Computed values

Within PET-OMat-S (machine-learned potential), IrAl6Si2 in P-62m is found to have a ΔEf of -0.25 eV/atom.

Within GGA-PBEsol, Pd3PtCu4 in Im-3m is found to have a ΔEf of -0.11 eV/atom.

Within PET-MAD-S 1.6 (machine-learned potential), HfZrAg in P4/mmm is found to have a ΔEf of -0.10 eV/atom.

Within r2SCAN+rVV10, Fe2CoGe in F-43m is found to have a ΔEf of -0.12 eV/atom.

Within r²SCAN, Li3MgRh4Zn4 in Cm is found to have a ΔEf of -0.31 eV/atom.

ordered Al0.1In0.3Ga0.6P in P1 was studied in HSE, where its ΔEf equals -0.47 eV/atom.

TaRh in P2/m was studied in GGA-PBEsol, where its ΔEf equals -0.46 eV/atom.

YBiO2I2 in P4mm was studied in MACE-MPA-0+D3(BJ) (machine-learned potential), where its ΔEf equals -2.16 eV/atom.